According to DFT (r2SCAN), Eu3Pd2Sn2 (space group Pbcm) has a magnetic moment of 0.00 μB/atom.
According to DFT (r2SCAN), LaCo2B6 (space group Immm) has an interband ε2 (3 eV) of 10 and an interband ε2 (5 eV) of 9.4.
At the r²SCAN+rVV10 level, BaSrSb4 (space group Pm) shows an electrons per atom (filled shells, Ba 5p) of 6.0, a band centre from the Fermi level (filled shells, Ba 5p) of -14.08 eV, an electrons per atom (filled shells, Sb 5s) of 1.8, a band centre from the Fermi level (filled shells, Sb 5s) of -9.49 eV, an electrons per atom (filled shells, Sb 5p) of 3.8 and a band centre from the Fermi level (filled shells, Sb 5p) of -2.83 eV.
According to DFT (r2SCAN), Y3RhIr2Al2Sn (space group Amm2) has a mean Bader basin volume (Y) of 14.7 Å³, a mean Bader basin volume (Rh) of 28.5 Å³, a mean Bader basin volume (Ir) of 30.9 Å³, a mean Bader basin volume (Al) of 10.4 Å³ and a mean Bader basin volume (Sn) of 22.6 Å³.
At the DFT (r2SCAN) level, Tl2HfF6 (space group P-3m1) shows an electron effective mass of 0.62 m_e.
According to r²SCAN+U, Rb2Nb6VCl18 (space group R-3) has a field gradient Vzz (Rb) of 0.67 ×10²¹ V/m², a field gradient's asymmetry (Rb) of 0.00, a quadrupole coupling size (Rb) of 2.18 MHz, a highest NQR line (Rb) of 1.09 MHz, a field gradient Vzz (Nb) of -7.26 ×10²¹ V/m² and a field gradient's asymmetry (Nb) of 0.01.
According to r²SCAN+U, MnInF3 (space group Pm-3m) has an electron density of states mass of 1.1 m_e, an effective density of conduction states at 300 K of 2.9e+19 per cm³, a distance to the next conduction band of its spin of 1.12 eV, a hole mass of 12 m_e, a hole density of states mass of 37 m_e and an effective density of valence states at 300 K of 5.7e+21 per cm³.
According to DFT (r2SCAN), Pd8Cu2Te (space group C2/m) has an elastic constant (C46) of -3.3 GPa.
According to r²SCAN shifted to the HSE06 gap, Ag2ThF6 (space group Immm) has an onset of direct absorption at 1 per μm of 5.38 eV, a calculated onset above band gap of 1.09 eV, an onset of direct absorption at 10 per μm of 6.85 eV, a direct absorption at 589 nm of 0.00 per μm and an efficiency of an ideal solar cell 0.5 μm thick by direct absorption of 0.0 %.
According to hybrid DFT (HSE06), CdHF3 (space group P21/c) has a calculated least direct gap of 6.12 eV and a calculated band gap with spin-orbit coupling of 6.06 eV.
According to DFT (r2SCAN), CuAg5 (space group P4/mmm) has a resistivity times mean free path along worst axis of 9.45 ×10⁻¹⁶ Ω m².
According to DFT (r2SCAN), Rh2Al8Si (space group C2/m) has a resistivity times mean free path along worst axis of 24.5 ×10⁻¹⁶ Ω m².
At the DFT (r2SCAN) level, Sc2PtAl (space group P4/mmm) shows a states at Fermi level with spin-orbit coupling of 0.34 per eV per atom and a cohesive energy with spin-orbit coupling of 5.09 eV/atom.
At the DFT (r2SCAN) level, MgTi4Zn5 (space group P4/mmm) shows a bulk modulus of 101 GPa.
At the DFT (r2SCAN) level, Zr2Ta3Si4 (space group P21/c) shows an elastic constant (C11) of 339 GPa, an elastic constant (C12) of 133 GPa, an elastic constant (C13) of 99.1 GPa, an elastic constant (C22) of 347 GPa, an elastic constant (C23) of 95.8 GPa and an elastic constant (C33) of 365 GPa.
At the DFT (r2SCAN) level, Ni3CuSi6 (space group R-3m) shows a wavelength (dip in reflectance) of 440 nm and a reflectance (dip in reflectance) of 46 %.
According to DFT (r2SCAN), Ni2PdPtGe2 (space group P4mm) has an electrons per atom (filled shells, Ni 3d) of 8.9, a band centre from the Fermi level (filled shells, Ni 3d) of -2.35 eV, an electrons per atom (filled shells, Pd 4d) of 9.3, a band centre from the Fermi level (filled shells, Pd 4d) of -3.79 eV, an electrons per atom (filled shells, Pt 5d) of 9.0 and a band centre from the Fermi level (filled shells, Pt 5d) of -3.97 eV.
According to DFT (r2SCAN), Mg4RhAu (space group C2/m) has a states at the Fermi level per eV per atom of its element (Rh 4d) of 0.41 and a states at the Fermi level per eV per atom of its element (Au 5d) of 0.052.
According to DFT (r2SCAN), TiGe2O6 (space group C2/c) has a gap slope with pressure of 16.3 meV/GPa, a calculated gap slope with log volume of -1.56 eV, a calculated least direct gap slope with log volume of -2.02 eV and a hydrostatic bulk modulus of 95.4 GPa.
At the r²SCAN+U level, Na6CuF8 (space group I4/mmm) shows a field gradient Vzz (Cu) of 29.9 ×10²¹ V/m², a field gradient's asymmetry (Cu) of 0.00, a quadrupole coupling size (Cu) of 159 MHz and a highest NQR line (Cu) of 79.5 MHz.
According to r²SCAN+SOC, C24H28N2 (space group P-1) has a valence spin splitting of 0.00 meV, a valence spin splitting coefficient α of 0.00 eV Å, a conduction spin splitting of 0.00 meV and a conduction spin splitting coefficient α of 0.00 eV Å.
According to r²SCAN+rVV10, the 119Sn Mössbauer spectrum of Sn(BF4)I (space group C2/m) has an isomer shift against CaSnO3 or SnO2 (Sn) of 4.00 mm/s, a quadrupole splitting (Sn) of -1.81 mm/s, a field gradient Vzz (Sn) of 19.6 ×10²¹ V/m² and a field gradient's asymmetry (Sn) of 0.85.
According to DFT (r2SCAN), Hf3FeGe3 (space group C2/m) has a volume of 17.1 Å³/atom.
According to DFT (r2SCAN), AmGeO (space group R-3m) has an electron effective mass of 1.90 m_e.
According to r²SCAN+rVV10, HfSnCl6 (space group P-31c) has a field gradient Vzz (Hf) of 1.17 ×10²¹ V/m², a field gradient's asymmetry (Hf) of 0.00, a quadrupole coupling size (Hf) of 95.3 MHz, a highest NQR line (Hf) of 20.4 MHz, a field gradient Vzz (Sn) of 2.55 ×10²¹ V/m² and a field gradient's asymmetry (Sn) of 0.00.
At the DFT (r2SCAN) level, CaBePF (space group P4/nmm) shows a gap slope with pressure of -8.3 meV/GPa, a calculated gap slope with log volume of 0.66 eV, a calculated least direct gap slope with log volume of 0.66 eV and a hydrostatic bulk modulus of 79.7 GPa.
According to r²SCAN+rVV10, Cu2PS5 (space group P1) has an elastic constant (C45) of -3.9 GPa, an elastic constant (C46) of -6.5 GPa and an elastic constant (C56) of 3.9 GPa.
At the r²SCAN+U level, Sr2NiRhO6 (space group Fm-3m) shows a volume of 12.0 Å³/atom.
According to DFT (r2SCAN), HfZnAl (space group P6_3/mmc) (remark: metallic, and in good metals electrons carry most of the heat) has a bulk over shear modulus of 1.38, a longitudinal sound speed of 5.23 km/s, a transverse sound speed of 3.18 km/s, a mean sound speed of 3.51 km/s, a Debye temperature of 407 K and a minimum lattice thermal conductivity of 0.98 W/(m K).
According to DFT (r2SCAN), Rb2PbCr2O8 (space group R-3m) has a mean Bader charge (Rb) of 0.89 e, a mean Bader charge (Pb) of 1.59 e, a mean Bader charge (Cr) of 2.17 e and a mean Bader charge (O) of -0.96 e.
At the DFT (r2SCAN) level, Ca2InSi2 (space group P4/mbm) shows a mean interband ε2 from 800 to 2500 nm of 23.
At the r²SCAN+rVV10 level, C11H11ClFeSi (space group Cc) shows a volume of 10.2 Å³/atom.